DFT results

Calculations on ErCoIn5 (P4/mmm) with r²SCAN yield an incompressibility of 79 GPa.

Calculations on Fe3Al2Ge (P63/mmc) with r²SCAN yield an incompressibility of 143 GPa.

Calculations on MAX-phase Nb2GeC with r²SCAN yield an incompressibility of 206 GPa.

With r2SCAN+rVV10, we obtain for WTeSe (C2/m) an incompressibility of 45 GPa.

Calculations on Li2BaTe2 (I4/mmm) with r²SCAN yield an incompressibility of 31 GPa.

Calculations on Pb2WO5 (C2/m) with r2SCAN+U yield an incompressibility of 35 GPa.

Calculations on SiAsSe3 (R-3) with r2SCAN+rVV10 yield an incompressibility of 18 GPa.

Calculations on CaAuSb (P63/mmc) with r2SCAN+rVV10 yield an incompressibility of 62 GPa.

Calculations on SmCr4Al8 (I4/mmm) with r²SCAN yield an incompressibility of 97 GPa.

With r2SCAN+rVV10, we obtain for AgIn3Sb2Te2 (P-4m2) an incompressibility of 45 GPa.

Calculations on DyFeC2 (Amm2) with r²SCAN yield an incompressibility of 154 GPa.

Calculations on Ti3Tc2Sn (P-3m1) with r²SCAN yield an incompressibility of 177 GPa.

Calculations on ZnTiNb2O8 (P2) with r2SCAN+rVV10 yield an incompressibility of 179 GPa.

With r²SCAN, we obtain for Ca2ZrSi4O12 (P21/m) an incompressibility of 93 GPa.

With r²SCAN, we obtain for MgAl2Ge2 (P-3m1) an incompressibility of 67 GPa.

Calculations on KTi3Bi5 (P6/mmm) with r2SCAN+rVV10 yield an incompressibility of 35 GPa.

With r2SCAN+rVV10, we obtain for Cs4SrSn3Se9 (R3) an incompressibility of 20 GPa.

Calculations on ZnBe3O4 (I-42m) with r²SCAN yield an incompressibility of 202 GPa.

Calculations on SrFe2Ge2 (C2/m) with r²SCAN yield an incompressibility of 68 GPa.

Calculations on juangodoyite Na2Cu(CO3)2 with r2SCAN+rVV10 yield an incompressibility of 55 GPa.

Calculations on TlBa2Cr2F11 (I4/mmm) with r2SCAN+U yield an incompressibility of 43 GPa.

With r²SCAN, we obtain for ZrNb3C4 (R-3m) an incompressibility of 290 GPa.

With r²SCAN, we obtain for Sr2Bi2Se5 (P-3m1) an incompressibility of 27 GPa.

Calculations on Ca3GaAs3 (Pnma) with r2SCAN+rVV10 yield an incompressibility of 52 GPa.